DFT results

## MoFeGa [Imm2, orthorhombic], spiral order, spins rotating in 120° steps
DFT (PBEsol) results
density of states within about 0.4 eV of the Fermi energy: 0.732 states/eV per atom
highest spin magnetic moment among all atomic sites: 0.000 μ_B
relative energy ΔE (FM start = 0): -0.002 meV per Fe atom

## Zr₂CrAu [P4/mmm, tetragonal], same cell size and shape as Zr₂MoAu
MACE-MPA-0 (machine-learned potential) results
bulk modulus K: 82 GPa

## fluorite-type tin dioxide
HSE06 hybrid DFT results
formation energy from the elements: -1.43 eV/atom
experimental value: SnO2 (tetragonal, P42/mnm): formation enthalpy = -580.7 kJ/mol (298 K)

## Ge5Se3Te2 [C2/m], at 1.5 GPa
GW (G0W0@r²SCAN) results
remark: doubtful: the gap is so narrow that the bands may be crossed or inverted
theoretical energy band gap: 0.13 eV

## PtCoAl [C2/m, monoclinic]
r2SCAN meta-GGA results
density of states within about 0.2 eV of the Fermi energy: 0.514 states/eV per atom
near-EF spin polarization: -39.38 %
highest spin magnetic moment among all atomic sites: 1.767 μ_B

## ordered Sb₂S₀.₅Se₂.₅ [C2/m, monoclinic]
DFT (PBEsol) results
cell volume per atom: 27.3 Å^3/atom

## TiSi₃TaC₅ [P3m1, trigonal]
HSE06 hybrid DFT results
density of states within about 0.2 eV of the Fermi energy: 0.202 states/eV per atom

## HfMnRhCo [F4̄3m, cubic]
PBEsol+DMFT results
largest local d moment surviving at long times in the paramagnet: 3.836 μ_B
max. instantaneous d moment: 3.948 μ_B

## CoCl₃ (cobalt(III) chloride) [R3̄, rhombohedral]
DD-RSH-CAM results
theoretical energy band gap: 4.39 eV

## chalcopyrite magnesium germanium phosphide, +3% equibiaxial strain in (001)
SCAN results
effective mass of electrons: 0.37 mₑ

## WMo3S2Se6 [P-6m2]
GFN1-xTB (tight binding) results
remark: doubtful: it relaxed to a cell whose proportions differ from the given one's by over 8%
cell volume per atom: 19.1 Å^3/atom

## ZrTaNi₂Ge₄ [P4mm, tetragonal]
SevenNet-l3i5 (machine-learned potential) results
formation energy from the elements: -0.55 eV/atom

## In₇GaN₅As₃ [P3m1, trigonal]
PET-OMat-S+D3(BJ) (machine-learned potential) results
elastic stiffness constant C44: 13.68 GPa
Hill-averaged Poisson ratio: 0.374
Vickers hardness predicted by an empirical model: 3.537 GPa
polycrystalline longitudinal sound velocity: 4.303 km s⁻¹
transverse sound velocity vt of the polycrystalline aggregate: 1.932 km s⁻¹
θD from elastic constants: 241.8 K

## Sc₅Pt₄Sn [P4/mmm, tetragonal]
MS-B86bl results
formation energy from the elements: -1.11 eV/atom

## Ni₄Au₃ [I4/mmm, tetragonal], FM spin arrangement
r2SCAN meta-GGA results
density of states within about 0.4 eV of the Fermi energy: 0.836 states/eV per atom
near-EF spin polarization: -62.67 %
highest spin magnetic moment among all atomic sites: 0.752 μ_B

## Al₄CO₄ (aluminum tetraoxycarbide) [Cmc2₁, orthorhombic]
HSE06+BSE results
median ħω of optical transitions: 8.637 eV

## ZrGeSi2O8 [Pm]
MACE-MPA-0 (machine-learned potential) results
modulus of rigidity (Hill average): 136.3 GPa
Hill Young's modulus EH: 341.7 GPa
Hill-averaged Poisson ratio: 0.253
polycrystalline longitudinal sound velocity: 9.098 km s⁻¹
transverse sound velocity vt of the polycrystalline aggregate: 5.230 km s⁻¹
θD from elastic constants: 812.0 K

## Bi2O3 [P31c]
DSH results
theoretical smallest valence-to-conduction band gap at the same k-point: 2.723 eV
experimental value: Bi2O3 (β, tetragonal, P-421c): band gap = 2.58 eV

## Cs₂Rh₂NiS₄ [Cm, monoclinic]
PET-OMat-S (machine-learned potential) results
modulus of rigidity (Hill average): 5.73 GPa
Hill Young's modulus EH: 15.85 GPa
largest normal-mode wavenumber at the simulation cell's Brillouin-zone center: 376.8 cm^-1
ΔE vs. Fmmm order: 1.412 meV per atom
Hill-averaged Poisson ratio: 0.383
polycrystalline longitudinal sound velocity: 2.552 km s⁻¹

## Pb₅S₂I₆ [C2/m, monoclinic]
SCAN results
effective mass of electrons: 0.45 mₑ

## AmOCl (americium oxychloride) [P4/nmm, tetragonal], uniaxially strained by +2.25% along [110], zero transverse strain
r2SCAN meta-GGA results
total magnetic moment per atom: 2.00 Bohr magnetons per atom

## MoRuIrO₆ [P3̄m1, trigonal], P3̄m1 ordering, 0% unlike pairs
optPBE-vdW results
total magnetic moment per atom: 0.21 Bohr magnetons per atom

## B2 rhodium aluminide [Pm3̄m, cubic], (001) biaxial strain, ε∥ = +1.5%, ε⊥ = 0
AM05 results
theoretical energy band gap: 0.00 eV

## Mo₃VTe₈ [Pmm2, orthorhombic]
r²SCAN+rVV10 results
bulk modulus K: 37 GPa

## MnCoPtAl [F4̄3m, cubic], +1% equibiaxial strain in (110)
DFT-LDA results
orbital contribution to the magnetic moment of the most magnetic element: 0.048 μ_B

## ordered Cs₁.₅Na₁.₅Bi [P3m1, trigonal]
DFT (PBEsol) results
cell volume per atom: 43.6 Å^3/atom

## ZrVN₂ [P3m1, trigonal]
r2SCAN meta-GGA results
calculated density: 6.786 g/cc
mean distance to the closest neighbouring atom: 2.159 Å
unit-cell edge length a: 3.129 Å
lattice parameter c: 14.73 Å
average V-site bond length (6 nearest neighbors): 2.132 Å

## AgFeP [P4/nmm, tetragonal], P = 1.5 GPa
DFT (PBEsol) results
cell volume per atom: 13.3 Å^3/atom

## AgCd2AlSe4 [Cm]
r2SCAN meta-GGA results
effective mass of electrons: 0.13 mₑ

## ordered Hf₀.₅Zr₀.₅O₂ [I4₁/a, tetragonal], (001) biaxial strain, ε∥ = +1%, ε⊥ = 0
MACE-MPA-0 (machine-learned potential) results
strain energy Es: 3.978 meV per atom
mean in-plane normal stress in the tension-positive convention: 5.419 GPa

## NbMo₂CrN₂ [P4mm, tetragonal], (001) biaxial strain, ε∥ = +3%, ε⊥ = 0
DFT (PBEsol) results
strain energy Es: 37.06 meV per atom
mean in-plane normal stress in the tension-positive convention: 15.91 GPa

## rhombohedral lanthanum aluminate [R3̄c, rhombohedral], +3% [0001]/[112̄0] shear strain
HSE12s results
theoretical energy band gap: 5.17 eV
experimental value: unstrained LaAlO3 (perovskite, R-3c): band gap = 5.6 eV